First-principles data

| formula | space group | case | functional | VBM depth below vacuum [eV] | measured |
|---|---|---|---|---|---|
| (0001) alpha-quartz silicon dioxide surface | P3₂21, no. 154 | thickness t = 5.5 Å | DFT-r2SCAN | 8.60 | SiO2 (amorphous): ionisation energy = 9.4 eV |
| GeO | - | sheet | DFT-HSE06 | 6.25 | - |
| SrYAuSe₃ | - | (010) thin film, ~8 Å thick, indexed on the ordered crystal's axes, outermost Se replaced by Te | DFT-HSE06 | 5.59 | - |
| (311) diamond cubic elemental silicon surface | - | 16.4 Å slab, dangling bonds saturated with H | HISS | 5.37 | - |